DFT results

formula; case; functional; remark; result
OH-terminated amorphous InGaZnO4 (6.9 OH nm⁻²); reaction MoO2Cl2 → MoO2Cl* + Cl*, 10 Pa gas pressure, 1.16 nm² cell; transition-state theory on ωB97M-V//r2SCAN+rVV10; "r2SCAN+rVV10 missed its lab check on sticking probabilities; no saddle was found; one patch of a glass that a learned potential made; the adsorbed molecule has a nearly broken bond; the product can fall back, so it assumes a further step that takes 1 s; the slab has a lower form"; "log10(net TOF / s⁻¹) at 150 °C, without competing reactions 4.3; log10(net TOF / s⁻¹) at 250 °C, without competing reactions 4.2; log10(net TOF / s⁻¹) at 350 °C, without competing reactions 4.0; log10(net TOF / s⁻¹) at 450 °C, without competing reactions 2.1"
CoCp(CO)2 adsorbed on bare α-quartz SiO2(0001), closed by siloxane bridges; molecular adsorption, coverage 0.70 nm⁻²; r2SCAN+rVV10; not checked against measurements; adsorption energy, defined as E(adsorbate/surface) − E(surface) − E(free adsorbate) -0.51 eV